Calculated properties

Q: What does PBEsol+SOC give for V3S2Se4 (space group P3m1)?
A: The N(E) within ~0.2 eV of E_F is 0.501 states/eV per atom, the highest spin magnetic moment among all atomic sites is 0.798 μ_B and the largest magnitude of the atomic orbital moment μ_L is 0.020 μ_B.

Task: estimate the DFT (PBEsol) result for zinc-blende TaC.
Answer: N(E) within ~0.2 eV of E_F 0.354 states/eV per atom and average electron speed at the Fermi level 7.068 10⁵ m/s

Task: estimate the SG4 result for Au6In2Ge (space group C2/m, #12) (at the lattice parameters of Au6In2Ag).
Answer: N(E) within ~0.2 eV of E_F 0.353 states/eV per atom

Q: What does MS-B86bl give for TiCrP (space group P-62m, #189) ((0001) plane strained biaxially by +0.8%)?
A: The N(E) within ~0.2 eV of E_F is 0.513 states/eV per atom, the E(ε) − E(0) is 1.917 meV/atom and the avg. in-plane stress (+ = tension) is 3.245 GPa.

Q: What does revTPSS give for Cu3Au-type Pt3Sn (+1% strain applied along the [111] axis)?
A: The N(E) within ~0.2 eV of E_F is 0.306 states/eV per atom, the average electron speed at the Fermi level is 3.107 10⁵ m/s, the E(ε) − E(0) is 1.109 meV/atom and the uniaxial normal stress (compression negative) is 2.267 GPa.

Q: What does hybrid DFT (HSE06) give for AgAu2Pb (space group Cmc21) (-0.75% biaxial strain in the (100) plane)?
A: The N(E) within ~0.2 eV of E_F is 0.268 states/eV per atom, the E(ε) − E(0) is 0.030 meV/atom and the avg. in-plane stress (+ = tension) is -0.107 GPa.

Q: What does DFT-LDA give for VRhCoPt (space group Pmmm, #47)?
A: The N(E) within ~0.2 eV of E_F is 0.962 states/eV per atom, the average electron speed at the Fermi level is 2.778 10⁵ m/s and the highest spin magnetic moment among all atomic sites is 0.000 μ_B.

Q: What does DFT (r2SCAN) give for Sn2CdHgSe4 (space group P2/m, #10) (at the lattice parameters of Sn2CdHgS4)?
A: The N(E) within ~0.2 eV of E_F is 0.173 states/eV per atom.

Q: What does DFT (r2SCAN) give for CoAgCu3 (space group R3m, #160) ((0001) plane strained biaxially by -1%)?
A: The N(E) within ~0.2 eV of E_F is 0.412 states/eV per atom, the near-E_F spin polarization is -33.51 %, the highest spin magnetic moment among all atomic sites is 1.950 μ_B, the E(ε) − E(0) is 2.820 meV/atom and the avg. in-plane stress (+ = tension) is -3.425 GPa.

Q: What does revTPSS give for PtCu3Al6 (space group P3m1, #156) (+2.4% (0001) biaxial strain, out-of-plane dimension fixed)?
A: The N(E) within ~0.2 eV of E_F is 0.289 states/eV per atom.

Q: What does DFT-LDA give for delafossite PdCoO2 (space group R-3m) (+1.2% shear strain between [1-100] and [0001])?
A: The N(E) within ~0.2 eV of E_F is 0.211 states/eV per atom and the average electron speed at the Fermi level is 4.187 10⁵ m/s.

Q: What does DFT-LDA give for SrNi2P2 (space group I4/mmm, #139) ((110) plane strained biaxially by +2.4%)?
A: The N(E) within ~0.2 eV of E_F is 0.655 states/eV per atom.

Task: estimate the hybrid DFT (HSE06) result for WCo (space group Pm-3m) (remark: not the ground state).
Answer: N(E) within ~0.2 eV of E_F 0.389 states/eV per atom, near-E_F spin polarization 4.07 % and highest spin magnetic moment among all atomic sites 1.978 μ_B

Q: What does DFT (r2SCAN) give for ZnY2Pd3 (space group P4/mmm, #123) ((001) plane strained biaxially by -2%) (remark: doubtful: the k-mesh, or the interpolation on it, may be too coarse)?
A: The N(E) within ~0.2 eV of E_F is 0.498 states/eV per atom, the E(ε) − E(0) is 5.945 meV/atom and the avg. in-plane stress (+ = tension) is -1.618 GPa.

Q: What does LDA (VWN) give for ZnAu2Ga (space group P63/mmc) (on the lattice of MgAu2Ga)?
A: The N(E) within ~0.2 eV of E_F is 0.206 states/eV per atom.

Q: What does DFT-LDA give for MoCr2Ge (space group Ama2, #40) ((010) plane strained biaxially by -3%)?
A: The N(E) within ~0.2 eV of E_F is 0.676 states/eV per atom.

Q: What does vdW-DF-cx give for In5N2Sb3 (space group Imm2) (on the lattice of In5N2As3)?
A: The N(E) within ~0.2 eV of E_F is 0.110 states/eV per atom.

Q: What does DFT (r2SCAN) give for Hf3Al (space group Pm-3n)?
A: The N(E) within ~0.2 eV of E_F is 0.911 states/eV per atom.

Q: What does r²SCAN+D3(BJ) give for NbMoS4 (space group R3m, #160) (at 3 GPa) (remark: doubtful: the average over energy may be far from the value at the Fermi level itself, and can even change the other way)?
A: The N(E) within ~0.2 eV of E_F is 0.421 states/eV per atom.

Q: What does DFT (PBEsol) give for Hf2Ti2MoIr3 (space group I-4m2) (+0.5% biaxial strain in the (001) plane) (remark: doubtful: the average over energy may be far from the value at the Fermi level itself, and can even change the other way)?
A: The N(E) within ~0.2 eV of E_F is 0.483 states/eV per atom.

Q: What does r²SCAN+rVV10 give for Ba2TaO4 (space group I4/mmm, #139) (-1.6% strain applied along the [001] axis)?
A: The N(E) within ~0.2 eV of E_F is 0.280 states/eV per atom, the E(ε) − E(0) is 2.347 meV/atom and the uniaxial normal stress (compression negative) is -3.246 GPa.

Task: estimate the DFT-LDA result for Sr2Au3Ag4 (space group Fmmm, #69).
Answer: N(E) within ~0.2 eV of E_F 0.323 states/eV per atom

Task: estimate the AM05 result for CoPtPdCu (space group F-43m, #216).
Answer: N(E) within ~0.2 eV of E_F 1.518 states/eV per atom, average electron speed at the Fermi level 1.729 10⁵ m/s, near-E_F spin polarization -86.07 % and highest spin magnetic moment among all atomic sites 2.001 μ_B

Q: What does DFT (PBEsol) give for Al2W3 (space group R-3m, #166)?
A: The N(E) within ~0.2 eV of E_F is 0.547 states/eV per atom.